Simulation summary

formula & symmetry & method & remark & result \\
\hline
SrLiSi & P63/mmc & HISS & doubtful & DOS within ~0.2 eV of E$_{F}$ 0.475 states/eV per atom \\
HfTi$_{2}$S$_{5}$Se & P3m1 & rVV10 & - & DOS within ~0.2 eV of E$_{F}$ 0.169 states/eV per atom; modulus of rigidity (Hill average) 25.74 GPa; E$_{VRH}$ 63.73 GPa; C$_{11}$ 132.6 GPa; C$_{12}$ 29.18 GPa; C$_{13}$ 11.88 GPa \\